First-principles data

crystal, space group, system, theory, remark, core-level Lu 4d binding-energy shift (relative to Lu on Hf's site at charge -1) [eV]
monoclinic hafnium oxide, P2_1/c, "hafnium-site lutetium neighboring hafnium-site tin, charge -1, atom: Lu with 7 O at 2.15 to 2.35 Å, part of the defect", HSE06 ΔSCF on r2SCAN geometries, "such values missed their lab check, which had only other elements", 0.08